We ran HSE on a Zn–Ge defect pair (ZnGa–GeGa) in monoclinic Ga2O3 and found that its total magnetisation (charge state +2) is 2 μ_B, its total magnetisation (charge state +1) is 1 μ_B and its total magnetisation (charge state 0) is 0 μ_B.
We ran HSE on Y on Hf's site in HfSiO4 (I41/amd) and found that its total magnetisation (charge state 0) is 1 μ_B and its total magnetisation (charge state -1) is 0 μ_B.